Computed values

[LAK] F interstitial in an electrode/dielectric/electrode stack of (001)-oriented monoclinic HfO₂ between TiN(111), 1.3 angstrom from the electrode's outer atomic plane at interface no. 1, 6.3×10¹³ per square centimetre (remark: one site in one model): number of Bader electrons that the electrode gains from the defect = -0.46, Bader charge of the F atom = -0.85 e